DFT results

Within SOGGA, the (10$\bar{1}$1) facet of RhPt$_{4}$ (space group R$\bar{3}$m, #166) (9.5 Å slab) is found to have a DOS within ~0.2 eV of E$_{F}$ of 1.872 states/eV per atom. Within DFT (r2SCAN), Ru5Rh4Pt (space group Pm) is found to have a length of lattice vector a of 2.707 angstrom, a length of lattice vector b of 4.304 angstrom and a c lattice constant of 11.90 angstrom. Within HSEsol, the (110) facet of Mg$_{2}$Cr$_{2}$O$_{7}$ (space group C2/m, #12) (9.9 Å slab) is found to have a maximum site-projected spin moment of 1.607 Bohr magnetons. Within DD-RSH-CAM, a neutral vacant Se site (site 3 of 3) in ordered Hf$_{0.5}$Zr$_{0.5}$S$_{1.25}$Se$_{0.75}$ (space group Pm, #6) (24-atom simulation cell) (remark: doubtful: the moment doesn't fit the electron count, so bands are partly filled on this k-mesh) is found to have a computed largest gap near E$_{F}$ of 0.575 eV, a computed HOMO-LUMO gap of 0.000 eV, a net spin magnetic moment per cell of 1 Bohr magnetons and a maximum site-projected spin moment of 0.142 Bohr magnetons. A neutral vacant Al site (site 3 of 3) in ordered Ga$_{0.25}$Al$_{0.75}$Sb (space group Cc, #9) (32-atom simulation cell) was studied in hybrid DFT (HSE06), where its computed largest gap near E$_{F}$ equals 1.101 eV and its computed HOMO-LUMO gap equals 0.000 eV. Within DFT (r2SCAN), Rh8Al5Ga3 (space group P1) is found to have an E$_{mix}$ (ref. RhAl and RhGa, both P213) of 0.791 meV atom⁻¹. Within rev-vdW-DF2, NbWS$_{4}$ (space group Cm, #8) is found to have an enthalpy of formation of -1.09 eV/atom. Within optB88-vdW, Pt substituting for Al in Ti3AlC2 (space group P63/mmc) (1 in 8) is found to have a DOS within ~0.4 eV of E$_{F}$ of 0.387 states/eV per atom. Within DFT (PBEsol), Ti$_{3}$MoGa$_{2}$ (space group P4/mmm, #123) is found to have a wavenumber of the lowest-lying optical phonon at the Brillouin zone centre (negative if imaginary) of 106.1 1/cm. The (010) facet of TaV$_{5}$C$_{6}$ (space group C2/m, #12) (8.9 Å slab) was studied in DFT (r2SCAN), where its DOS within ~0.2 eV of E$_{F}$ equals 0.475 states/eV per atom. Sb-site S (site 3 of 4) in In$_{5}$Ga$_{2}$Sb$_{7}$ (space group I$\bar{4}$m2, #119) (substitution level 1/14) was studied in hybrid DFT (HSE06) (remark: doubtful: the k-mesh, or the interpolation on it, may be too coarse), where its substitutional energy equals 0.13 eV. A neutral S antisite on the P site in RbPS$_{3}$ (space group Immm, #71) (40-atom simulation cell) was studied in DFT (r2SCAN), where its net spin magnetic moment per cell equals 1 Bohr magnetons and its maximum site-projected spin moment equals 0.204 Bohr magnetons. Nb$_{2}$BAs (space group P6$_{3}$/mmc, #194) was studied in r²SCAN+D3(BJ), where its V/N equals 14.7 Å^3/atom. Sc$_{2}$AgAuSn$_{2}$S$_{8}$ (space group Imm2, #44) was studied in DFT (r2SCAN) (remark: doubtful: the gap is so narrow that the bands may be inverted), where its effective mass of electrons equals 0.20 m_e. Within rMGGAC, S-site P in Cd$_{2}$OS (space group I$\bar{4}$2d, #122) (doped with 25% phosphorus) is found to have a net spin magnetic moment per cell of 1 Bohr magnetons and a maximum site-projected spin moment of 0.304 Bohr magnetons. The (010) facet of Tl$_{3}$SeF (space group P2$_{1}$/m, #11) (8.5 Å slab) was studied in HSEsol, where its computed direct gap E$_{g}$,dir equals 2.263 eV. Within DFT-LDA, Ni6InSb (space group P4/mmm) (remark: doubtful: the average over energy may be far from the value at the Fermi level itself, and can even change the other way) is found to have a DOS within ~0.4 eV of E$_{F}$ of 0.884 states/eV per atom. Within DFT (r2SCAN), WSiGe (space group Amm2, #38) (remark: doubtful: the cell and its end members may not have kept one structure) is found to have an E$_{mix}$ (ref. WSi$_{2}$ and WGe$_{2}$, both Cmcm) of 31.14 meV atom⁻¹. Within AM05, ordered Rb$_{2}$AgAsSe$_{0.5}$S$_{3.5}$ (space group P1, #1) (dopants close together) is found to have a computed largest gap near E$_{F}$ of 1.414 eV and a computed HOMO-LUMO gap of 1.414 eV. The (001) facet of Na$_{2}$Li$_{2}$HfO$_{4}$ (space group C2/m, #12) (12.2 Å slab) was studied in vdW-DF2, where its computed energy band gap equals 3.26 eV. Se-site I (site 5 of 5) in MgZn$_{5}$SSe$_{5}$ (space group Pm, #6) (substitution level 1/10) was studied in hybrid DFT (HSE06), where its computed largest gap near E$_{F}$ equals 2.331 eV and its computed HOMO-LUMO gap equals 0.000 eV. Within DFT (r2SCAN), a neutral vacant P site in HfCoP (space group Pnma, #62) (24-atom supercell, referenced to the pure elements) is found to have an E$_{form}$ of 4.55 eV. O-site N (site 2 of 4) in lanthanum orthophosphate (space group P2$_{1}$/c, #14) (substitution level 1/16) was studied in DFT (PBEsol), where its net spin magnetic moment per cell equals 1 Bohr magnetons and its maximum site-projected spin moment equals 0.498 Bohr magnetons. A neutral As-on-Ga antisite (site 1 of 4) in Ga3NAs2 (space group Pmm2) (24-atom cell) was studied in DFT-LDA, where its computed HOMO-LUMO gap equals 0.000 eV.